SnGe2Si (space group I-42d), (001) surface, ending in half a plane of Ge over SnSi, from the bulk band edges by HSE → CBM depth below vacuum 3.7 eV
B1 calcia(210), outermost layer half a plane of CaO, subsurface CaO, from the bulk band edges by HSE → CBM depth below vacuum -0.3 eV; vs experimental value: CaO (Fm-3m): electron affinity = 0.8 eV (approximate)